First-principles data

1. Sc3Pd4Ga2 [C2/m]: DFT (r2SCAN) width of the photon-energy range with hyperbolic dispersion 0.00 eV, mean ε2 over 800–2500 nm (interband only, no Drude term) 41
2. La3NSe2 [C2/c]: r2SCAN+rVV10 width of the photon-energy range with hyperbolic dispersion 0.00 eV, mean ε2 over 800–2500 nm (interband only, no Drude term) 7.1
3. RhPtSb2 [P-3m1, no. 164]: DFT (r2SCAN) width of the photon-energy range with hyperbolic dispersion 0.00 eV, mean ε2 over 800–2500 nm (interband only, no Drude term) 29
4. NiAgIn4 [P4/mmm, no. 123]: DFT (r2SCAN) width of the photon-energy range with hyperbolic dispersion 0.00 eV, mean ε2 over 800–2500 nm (interband only, no Drude term) 29
5. Ba2NiRhIn4 [Amm2, no. 38]: DFT (r2SCAN) width of the photon-energy range with hyperbolic dispersion 0.00 eV, mean ε2 over 800–2500 nm (interband only, no Drude term) 33
6. CaYCuZn [P4mm]: DFT (r2SCAN) width of the photon-energy range with hyperbolic dispersion 0.00 eV, mean ε2 over 800–2500 nm (interband only, no Drude term) 34
7. Nb3V2Mo3 [Immm, no. 71]: DFT (r2SCAN) width of the photon-energy range with hyperbolic dispersion 0.00 eV, mean ε2 over 800–2500 nm (interband only, no Drude term) 54
8. NiZnGa4 [I4/mcm, no. 140]: DFT (r2SCAN) width of the photon-energy range with hyperbolic dispersion 0.00 eV, mean ε2 over 800–2500 nm (interband only, no Drude term) 54
9. Sr2RhIrAl4 [Amm2, no. 38]: DFT (r2SCAN) width of the photon-energy range with hyperbolic dispersion 0.00 eV, mean ε2 over 800–2500 nm (interband only, no Drude term) 31
10. Pd3GeAs [Pmc21]: DFT (r2SCAN) width of the photon-energy range with hyperbolic dispersion 0.00 eV, mean ε2 over 800–2500 nm (interband only, no Drude term) 43
11. Ca3Pt4Ga2 [C2/m, no. 12]: DFT (r2SCAN) width of the photon-energy range with hyperbolic dispersion 0.00 eV, mean ε2 over 800–2500 nm (interband only, no Drude term) 34
12. Ca2Pt7CuP3 [I-4m2, no. 119]: DFT (r2SCAN) width of the photon-energy range with hyperbolic dispersion 0.00 eV, mean ε2 over 800–2500 nm (interband only, no Drude term) 43